We ran PET-OMat-S (machine-learned potential) on SrBa3I4Br4 (space group No. 6) and found that its bulk modulus is 25 GPa.
When Zn2SrMgO4 (space group No. 121) is calculated with DFT-PBEsol, the static dielectric constant is 11.
When CuAuSb (space group No. 216) is calculated with DFT-HSE06 (remark: without LO-TO splitting), the highest zone-center phonon frequency is 146 cm⁻¹.
When In5IrLa (space group No. 123) is calculated with DFT-r2SCAN, the volume is 24 Å³ per atom.
When Hf3MoC4 (space group Pmmm) is calculated with DFT-r2SCAN, the density of states within about 0.2 eV of the Fermi level is 0.354 states/eV per atom.
We ran DFT-PBEsol on AlGa3PAs3 (space group No. 25) and found that its volume is 22 Å³ per atom.
When B19 PtV (+1.5% [001] uniaxial strain) is calculated with v2-sregTM, the density of states within about 0.2 eV of the Fermi level is 1.029 states/eV per atom and the mean Fermi velocity is 3.121 10⁵ m/s.
We ran HISS on GaYH6 (space group No. 166) ((0001) biaxial strain, ε = -1%) and found that its calculated band gap is 0.0 eV.
When Ga5IrTi (space group No. 123) is calculated with BEEF-vdW, the density of states within about 0.2 eV of the Fermi level is 0.495 states/eV per atom.
When BeKP (space group No. 194) is calculated with DFT-PBEsol, the hole mass (harmonic mean over directions) is 0.408 m_e, the shear modulus (Hill average) is 36.73 GPa, the Young's modulus (Hill average) is 87.87 GPa, the elastic constant C11 is 138.6 GPa and the elastic constant C12 is 31.12 GPa.
We ran PET-OMat-S (machine-learned potential) on Al2AuAgO4 (space group No. 187) (remark: without LO-TO splitting) and found that its highest zone-center phonon frequency is 729 cm⁻¹.
When Ca2SSe (space group No. 166) (+1.5% [0001] uniaxial strain) is calculated with HSE06+BSE, the refractive index at 589 nm with excitons is 2.490.
We ran DFT-PBEsol on FeScO3 (space group No. 38) (remark: not the ground state) and found that its lowest optical phonon at the zone centre (negative if imaginary) is 173.0 cm⁻¹.
When SrFeCoSi2 (space group I-4m2) is calculated with PET-OMat-S (machine-learned potential), the bulk modulus is 73 GPa.
When RhCuScSi2 (space group No. 119) is calculated with DFT-PBEsol, the formation energy is -0.8 eV per atom.
We ran SCAN+rVV10 on Nb2YK3O8 (space group No. 164) and found that its formation energy is -2.9 eV per atom.